First-principles data

formula, symmetry, theory, volume per atom [A^3/atom]
tetragonal In2PAs, P-4m2, GFN1-xTB (tight binding), 27.2